Calculated properties

Calculations on Al4 Fe1 La2 Ni2 Ru1 (space group P-4m2) with GGA-PBEsol yield an electronic density of states near the Fermi level (within about 0.4 eV) of 0.880 states/eV per atom, an electron spin polarization in an energy window around E_F of -23.09 %, a highest spin magnetic moment among all atomic sites of 1.588 μB and a mixing enthalpy with respect to P4/nmm LaNiRuAl2 and P4/nmm LaNiFeAl2 of 3.693 meV/atom. Calculations on hydrogen incorporated on the oxygen sublattice (H(O)) in O1 Sc3 Sn1 (space group Pm-3m) (1 in 8) with GGA-PBEsol yield an electronic density of states near the Fermi level (within about 0.4 eV) of 0.866 states/eV per atom. Calculations on Os2 Si2 Y1 (space group I4/mmm) with WC yield an electronic density of states near the Fermi level (within about 0.4 eV) of 0.547 states/eV per atom. With r²SCAN, we obtain for Lu substituting for Zr in Ti2ZrMoC4 (space group R3m) (1 in 4) an electronic density of states near the Fermi level (within about 0.4 eV) of 0.244 states/eV per atom. With r²SCAN+SOC, we obtain for a neutral zirconium self-interstitial (Zr(i)) in ordered Hf0.5Zr1.5N (space group P-3m1) (36-atom cell) an electronic density of states near the Fermi level (within about 0.4 eV) of 0.595 states/eV per atom. Calculations on a neutral aluminum-on-rhodium antisite defect (Al(Rh)) (site 3 of 5) in Al1 Cu1 Rh14 (space group P4/mmm) (32-atom cell) with GGA-PBEsol yield an electronic density of states near the Fermi level (within about 0.4 eV) of 1.219 states/eV per atom. Calculations on a neutral rhodium-on-copper antisite defect (Rh(Cu)) in Cu1 Rh4 Zn3 (space group I4/mmm) (32-atom cell) with GGA-PBEsol yield an electronic density of states near the Fermi level (within about 0.4 eV) of 1.031 states/eV per atom. Calculations on the neutral indium vacancy (V(In)) in In1 Pt1 Zr1 (space group F-43m) (24-atom cell) with PBEsol+SOC yield an electronic density of states near the Fermi level (within about 0.4 eV) of 1.068 states/eV per atom. Calculations on lead incorporated on the aluminum sublattice (Pb(Al)) in Heusler TiNi2Al (1 in 8) with GGA-PBEsol yield an electronic density of states near the Fermi level (within about 0.4 eV) of 0.755 states/eV per atom. Calculations on a neutral copper-on-zinc antisite defect (Cu(Zn)) in Cu2 Mg3 P4 Zn2 (space group P-3m1) (33-atom cell) with r²SCAN yield an electronic density of states near the Fermi level (within about 0.4 eV) of 0.102 states/eV per atom. Calculations on the neutral hafnium vacancy (V(Hf)) in cubic Laves phase HfCr2 (24-atom cell) with AM05 yield an electronic density of states near the Fermi level (within about 0.4 eV) of 1.097 states/eV per atom. Calculations on a neutral aluminum-on-ruthenium antisite defect (Al(Ru)) (site 2 of 3) in Al3 Ru5 Ta2 (space group P-1) (30-atom cell) with GGA-PBEsol yield an electronic density of states near the Fermi level (within about 0.4 eV) of 0.322 states/eV per atom. With GGA-PBEsol, we obtain for Sr substituting for Ba (site 1 of 2) in NaBa3Ru2O9 (space group P-3m1) (1 in 6) an electronic density of states near the Fermi level (within about 0.4 eV) of 0.605 states/eV per atom. With r²SCAN, we obtain for a neutral gallium-on-copper antisite defect (Ga(Cu)) in Cu2 Ga1 Mn1 Se4 (space group I-42m) (32-atom cell) an electronic density of states near the Fermi level (within about 0.4 eV) of 0.299 states/eV per atom, an electron spin polarization in an energy window around E_F of 55.78 %, a net magnetic moment of the simulation cell (spin only) of 18 μB and a highest spin magnetic moment among all atomic sites of 4.309 μB. With r²SCAN+SOC, we obtain for VRh3 (space group P63/mmc) an electronic density of states near the Fermi level (within about 0.4 eV) of 0.715 states/eV per atom. Calculations on the neutral aluminum vacancy (V(Al)) (site 4 of 4) in Al9 Hf2 Sc1 (space group P4/mmm) (24-atom cell) with HSE yield an electronic density of states near the Fermi level (within about 0.4 eV) of 0.297 states/eV per atom. Calculations on Ca1 In1 Pd1 Pt1 (space group F-43m) with r²SCAN yield an electronic density of states near the Fermi level (within about 0.4 eV) of 0.431 states/eV per atom. With LDA, we obtain for gold incorporated on the zirconium sublattice (Au(Zr)) (6-fold site) in Zr3AlC2 MAX phase (1 in 24) an electronic density of states near the Fermi level (within about 0.4 eV) of 0.372 states/eV per atom. Calculations on a neutral chromium-on-tungsten antisite defect (Cr(W)) (14-fold site) in Cr1 W8 (space group I4/mmm) (27-atom cell) with r²SCAN+rVV10 yield an electronic density of states near the Fermi level (within about 0.4 eV) of 0.513 states/eV per atom. Calculations on cobalt incorporated on the platinum sublattice (Co(Pt)) in Al3 Ni1 Pt1 (space group P3m1) (1 in 6) with r²SCAN yield an electronic density of states near the Fermi level (within about 0.4 eV) of 0.247 states/eV per atom. Calculations on ruthenium incorporated on the iridium sublattice (Ru(Ir)) in rutile iridium(IV) oxide (1 in 8) with GGA-PBEsol yield an electronic density of states near the Fermi level (within about 0.4 eV) of 0.472 states/eV per atom. With GGA-PBEsol, we obtain for silver incorporated on the platinum sublattice (Ag(Pt)) in Pt1 Ti3 (space group Pm-3n) (1 in 8) an electronic density of states near the Fermi level (within about 0.4 eV) of 1.206 states/eV per atom. Calculations on Cl substituting for N (site 2 of 2) in Nb4Cr4CN3 (space group Amm2) (1 in 6) with LDA yield an electronic density of states near the Fermi level (within about 0.4 eV) of 0.475 states/eV per atom. With r²SCAN, we obtain for neutral interstitial oxygen (O(i)) in Ba3 Ca1 Sr2 (space group Cmmm) (24-atom cell) an electronic density of states near the Fermi level (within about 0.4 eV) of 1.356 states/eV per atom. With rVV10, we obtain for vanadium incorporated on the molybdenum sublattice in Mo1 S8 Ti1 W2 (space group P3m1) (1 in 4) an electronic density of states near the Fermi level (within about 0.4 eV) of 0.228 states/eV per atom. With r²SCAN-L, we obtain for AuInBi (space group C2/m) an electronic density of states near the Fermi level (within about 0.4 eV) of 0.384 states/eV per atom. Calculations on aluminum incorporated on the silicon sublattice (Al(Si)) (5-fold site) in Ni1 Si3 Sr1 (space group I4mm) (1 in 27) with HSE yield an electronic density of states near the Fermi level (within about 0.4 eV) of 0.275 states/eV per atom. With MS-B86bl, we obtain for a neutral Cu-on-Pt antisite in PtPd6Cu (space group P4/mmm) (32-atom cell) an electronic density of states near the Fermi level (within about 0.4 eV) of 1.335 states/eV per atom. Calculations on Cd1 Ga1 Ni4 Ti2 (space group P4/mmm) with r²SCAN yield an electronic density of states near the Fermi level (within about 0.4 eV) of 0.933 states/eV per atom. Calculations on Ca3 O9 Sc1 Ti2 (space group P-3m1) with r²SCAN (remark: doubtful) yield an electronic density of states near the Fermi level (within about 0.4 eV) of 0.385 states/eV per atom. Calculations on MnFe2Ni3 (space group P4/nmm) with r²SCAN (remark: doubtful: it relaxed to a cell whose proportions differ from the given one's by over 8%) yield an electronic density of states near the Fermi level (within about 0.4 eV) of 0.647 states/eV per atom, an electron spin polarization in an energy window around E_F of -55.51 % and a highest spin magnetic moment among all atomic sites of 3.653 μB. Calculations on phosphorus incorporated on the carbon sublattice (P(C)) (site 5 of 5) in C5 Ge1 Si6 (space group Pm) (20% P) with r²SCAN yield an electronic density of states near the Fermi level (within about 0.4 eV) of 0.127 states/eV per atom.